Computed values

| Formula | System | Theory | Remark | Stable charge across the gap of Ge [e] |
|---|---|---|---|---|
| Ge dangling bond (backed by two O and one Ge) with added Cl near the interface of GeO2 on Ge(001) (model 2) | 1.2 Å deep in a-GeO2, measured from interface 1 | HISS | one site in one model; shallow levels aren't counted; a lower structure may be missing | 0.00 |